Within DFT (r2SCAN), LaTiTaO6 in C2 is found to have a conduction-band effective mass of 7.70 m_0.
Within r2SCAN+rVV10, Bi2S3Sn2Te2 in P-3m1, #164 is found to have a conduction-band effective mass of 0.15 m_0.
O6Pb2SbTm in C2/m, #12 was studied in DFT (r2SCAN), where its conduction-band effective mass equals 0.37 m_0.
F6SnSr in R-3, #148 was studied in DFT (r2SCAN), where its conduction-band effective mass equals 0.74 m_0.
As measured, InSe (phase not stated) has an electron mass of 0.143 m_e. Within r2SCAN+rVV10, InSe in C2/m, #12 is found to have a conduction-band effective mass of 0.24 m_0.
Within r2SCAN+rVV10, C13H12ClNO2 in P-1, #2 is found to have a conduction-band effective mass of 7.40 m_0.
Within DFT (r2SCAN), O8P2Sn3 in C2/c, #15 is found to have a conduction-band effective mass of 0.76 m_0.
Within r2SCAN+rVV10, BiBr6MgNa in P-31c, #163 is found to have a conduction-band effective mass of 1.10 m_0.
Within r2SCAN+rVV10, Rb2Tl2PbCl6 in C2/m is found to have a conduction-band effective mass of 0.66 m_0.
Within r2SCAN+rVV10, C28H24N6 in P-1, #2 is found to have a conduction-band effective mass of 3.70 m_0.
Within DFT (r2SCAN), K2O6PuTl in Fm-3m, #225 is found to have a conduction-band effective mass of 1.10 m_0.
KSbSe2 in P-1, #2 was studied in r2SCAN+rVV10, where its conduction-band effective mass equals 0.55 m_0.
Within DFT (r2SCAN), AgCs2F7Mg2 in I4/mmm, #139 is found to have a conduction-band effective mass of 0.79 m_0.
BaBeS4U in P2_1/m, #11 was studied in DFT (r2SCAN), where its conduction-band effective mass equals 6.00 m_0.
MnS2Sc2Se2 in Cm, #8 was studied in DFT (r2SCAN), where its conduction-band effective mass equals 0.81 m_0.
Within r2SCAN+U, MnO8P2Zn2 in P2_1/c, #14 is found to have a conduction-band effective mass of 0.48 m_0.
Cs2MgPo2 in Ibam was studied in r2SCAN+rVV10, where its conduction-band effective mass equals 0.22 m_0.
Within r2SCAN+rVV10, Ac3CeCs4S8 in R-3m, #166 is found to have a conduction-band effective mass of 1.40 m_0.
Within DFT (r2SCAN), CsF4H5I2O6 in P2_1/c, #14 is found to have a conduction-band effective mass of 1.20 m_0.
Within r2SCAN+rVV10, RaSrSe2 in R-3m is found to have a conduction-band effective mass of 0.42 m_0.
AlF6K2Rb in P2_1/c, #14 was studied in DFT (r2SCAN), where its conduction-band effective mass equals 0.55 m_0.
Br4FeMn in C2/m, #12 was studied in r2SCAN+U+rVV10, where its conduction-band effective mass equals 2.20 m_0.
Within DFT (r2SCAN), AgBiCr4O14 in I4, #79 is found to have a conduction-band effective mass of 13.00 m_0.
Within DFT (r2SCAN), K2O13Zr6 in C2/m, #12 is found to have a conduction-band effective mass of 2.70 m_0.